## Rb2LiMnH6 in P-3m1
r²SCAN results
mean electron effective mass: 1.80 electron masses

## KNaMnBr$_{4}$ in P2$_{1}$/m
r2SCAN+U+rVV10 shifted to the HSE06 gap results
refractive index at long wavelengths: 1.73
electronic permittivity: 2.98
refractive index at 589 nm: 1.76
birefringence at long wavelengths: 0.020
birefringence at 589 nm: 0.022
Abbe number: 32

## AgZnSn in I4/mmm
r²SCAN results
absorption of a small sphere in water (400 to 700 nm): 10 μm²/μm³
absorption of a small sphere in water (700 to 1350 nm): 2.2 μm²/μm³

## Tl2CoBr4 in P21/m
r2SCAN+U+rVV10 results
net magnetic moment: 0.00 μB per atom